First-principles data

r2SCAN meta-GGA gives an O atom (bonded to 4 In; 2.65 Å from the defect) at an O vacancy holding two H (charge +2; as one H on metal and a hydroxyl; the missing O was bonded to 1 In and 3 Zn; nearest metals In at 2.0 Å, Zn at 2.1 Å, Zn at 2.3 Å, Zn at 2.8 Å and Zn at 3.1 Å) in amorphous In-Ga-Zn oxide (In:Ga:Zn = 3:1:1) (remark: such values missed their lab check; a learned potential made the glass) a ¹⁷O QCC (C_Q) of 3.51 MHz and an EFG asymmetry parameter η of 0.69.
LAK on r²SCAN geometries gives an O atom (bonded to 2 In and 2 Zn at 1.99 to 2.19 Å) in low-density a-InGaZnO<sub>4</sub> model with ρ = 5.24 g·cm⁻³ (pristine structure from quench run 6) (remark: such values missed their lab check; a learned potential made the glass) a ¹⁷O QCC (C_Q) of -1.37 MHz.
HSE06 on r²SCAN geometries gives an O atom (bonded to 2 In and 1 Ga; to 3 In and 1 Ga without the defect; 3.32 Å from the defect) at an O vacancy (charge 0; the missing O was bonded to 2 In and 1 Ga; nearest metals In at 1.7 Å, In at 1.8 Å, Ga at 2.2 Å, In at 3.6 Å and Zn at 3.8 Å) in amorphous 10:1:1 indium-gallium-zinc oxide (remark: such values missed their lab check; a learned potential made the glass; it may ionize in a larger cell) a ¹⁷O QCC (C_Q) of 2.04 MHz.
LAK on r²SCAN geometries gives an O atom (bonded to 3 Ga; 2.68 Å from the defect) at interstitial H (charge -1; as a hydroxyl; nearest metals Ga at 2.4 Å, Ga at 2.5 Å, Ga at 2.5 Å, Ga at 2.6 Å and Ga at 2.7 Å) in Ga<sub>2</sub>O<sub>3</sub> in the amorphous state (remark: such values missed their lab check; a learned potential made the glass; metals trap two of the electrons, and in HSE06 such forms are almost never as stable as charge +1; includes a lasting rearrangement of the glass) a ¹⁷O QCC (C_Q) of 5.06 MHz.
r2SCAN meta-GGA gives an O atom (bonded to 1 In and 3 Zn; 3.11 Å from the defect) at interstitial H (charge +1; as a hydroxyl; nearest metals Zn at 2.3 Å, In at 2.5 Å, Zn at 2.6 Å, In at 2.7 Å and Zn at 3.2 Å) in amorphous 1:1:2 indium-gallium-zinc oxide (remark: such values missed their lab check; a learned potential made the glass) a ¹⁷O QCC (C_Q) of -1.37 MHz and an EFG asymmetry parameter η of 0.71.
r2SCAN meta-GGA gives an O atom (bonded to 3 In and 1 Zn; 3.36 Å from the defect) at an O vacancy holding one H (charge +1; as H on metal; the missing O was bonded to 1 In and 3 Zn; nearest metals Zn at 1.8 Å, In at 2.1 Å, Zn at 2.4 Å, Zn at 2.4 Å and In at 3.6 Å) in amorphous 5:1:6 indium-gallium-zinc oxide (remark: such values missed their lab check; a learned potential made the glass) a ¹⁷O QCC (C_Q) of 2.64 MHz and an EFG asymmetry parameter η of 0.81.
r²SCAN with semicore states gives an O atom (bonded to 1 In and 2 Ga at 1.88 to 2.13 Å) in amorphous In-Ga-Zn oxide (In:Ga:Zn = 4:1:1) (defect-free, quenched sample 2) (remark: such values missed their lab check; a learned potential made the glass) a ¹⁷O QCC (C_Q) of 5.87 MHz.
LAK on r²SCAN geometries gives an O atom (bonded to 4 In; 3.93 Å from the defect) at an O vacancy holding two H (charge +2; as one H on metal and a hydroxyl; the missing O was bonded to 4 In; nearest metals In at 2.0 Å, In at 2.3 Å, In at 2.4 Å, In at 3.0 Å and In at 3.7 Å) in In<sub>2</sub>O<sub>3</sub> in the amorphous state (remark: such values missed their lab check; a learned potential made the glass) a ¹⁷O QCC (C_Q) of 2.61 MHz.
LAK on r²SCAN geometries predicts that an O atom (bonded to 2 In and 2 Zn; 3.21 Å from the defect) (the lower in coupling of 2 such) at an O vacancy holding one H (charge -1; as H on metal; the missing O was bonded to 4 In; nearest metals In at 1.9 Å, In at 2.2 Å, In at 2.3 Å, In at 2.7 Å and Zn at 2.9 Å) in a-In-Zn-O (cation ratio In:Zn = 1:2) (remark: such values missed their lab check; a learned potential made the glass; it may ionize in a larger cell; metals trap two of the electrons, and in HSE06 such forms are almost never as stable as charge +1; the sign means little, as η is near 1) has a ¹⁷O QCC (C_Q) of 1.45 MHz.
LAK on r²SCAN geometries predicts that an O atom (bonded to 1 In, 1 Ga and 1 Zn; 3.94 Å from the defect) at an O vacancy holding two H (charge +2; as one H on metal and a hydroxyl; the missing O was bonded to 2 In, 1 Ga and 1 Zn; nearest metals Zn at 2.0 Å, Ga at 2.1 Å, In at 2.5 Å, In at 2.9 Å and Ga at 3.2 Å) in amorphous 1:2:1 indium-gallium-zinc oxide (remark: such values missed their lab check; a learned potential made the glass) has a ¹⁷O QCC (C_Q) of 4.41 MHz.
LAK on r²SCAN geometries predicts that an O atom (bonded to 2 In and 1 Ga; 2.75 Å from the defect) at interstitial H (charge -1; as H on metal; nearest metals In at 1.7 Å, In at 3.1 Å, In at 3.2 Å, Ga at 3.4 Å and Ga at 3.5 Å) in amorphous 2:2:1 indium-gallium-zinc oxide (remark: such values missed their lab check; a learned potential made the glass; usually not the lowest form at this charge; includes a lasting rearrangement of the glass) has a ¹⁷O QCC (C_Q) of 2.82 MHz.
HSE06 on r²SCAN geometries gives an O atom (bonded to 3 In and 1 Ga; 2.85 Å from the defect) at an O vacancy holding two H (charge 0; as two H on metals; the missing O was bonded to 1 In and 2 Ga; nearest metals Ga at 1.9 Å, Ga at 2.0 Å, In at 2.3 Å, In at 3.2 Å and Ga at 3.2 Å) in a-In-Ga-O (cation ratio In:Ga = 3:1) (remark: such values missed their lab check; a learned potential made the glass) a ¹⁷O QCC (C_Q) of -1.53 MHz.
r2SCAN meta-GGA gives an O atom (bonded to 4 In; 2.78 Å from the defect) at an O vacancy holding one H (charge +1; as H on metal; the missing O was bonded to 3 In; nearest metals In at 2.0 Å, In at 2.1 Å, In at 2.8 Å, In at 3.3 Å and In at 3.7 Å) in a-In-Zn-O (cation ratio In:Zn = 2:1) (remark: such values missed their lab check; a learned potential made the glass) a ¹⁷O QCC (C_Q) of -1.48 MHz and an EFG asymmetry parameter η of 0.60.
LAK on r²SCAN geometries predicts that an O atom (bonded to 3 In at 2.07 to 2.10 Å) in amorphous 5:1:3 indium-gallium-zinc oxide (pristine structure from quench run 2) (remark: such values missed their lab check; a learned potential made the glass) has a ¹⁷O QCC (C_Q) of 3.37 MHz.
LAK on r²SCAN geometries predicts that an O atom (bonded to 2 In, 1 Ga and 1 Zn; to 1 In, 1 Ga and 2 Zn without the defect; 2.93 Å from the defect) at an O vacancy (charge 0; the missing O was bonded to 2 In and 1 Ga; nearest metals In at 1.5 Å, In at 1.6 Å, Ga at 2.9 Å, Ga at 3.1 Å and In at 3.4 Å) in amorphous 3:1:2 indium-gallium-zinc oxide (remark: such values missed their lab check; a learned potential made the glass; it may ionize in a larger cell; includes a lasting rearrangement of the glass) has a ¹⁷O QCC (C_Q) of -2.06 MHz.
r2SCAN meta-GGA gives an O atom (bonded to 2 In and 1 Zn; to 3 In and 1 Zn without the defect; 3.32 Å from the defect) at an O vacancy (charge +2; the missing O was bonded to 3 In; nearest metals In at 2.2 Å, In at 2.9 Å, In at 3.0 Å, Zn at 3.1 Å and Ga at 3.6 Å) in amorphous 2:1:2 indium-gallium-zinc oxide (remark: such values missed their lab check; a learned potential made the glass) a ¹⁷O QCC (C_Q) of -4.17 MHz and an EFG asymmetry parameter η of 0.84.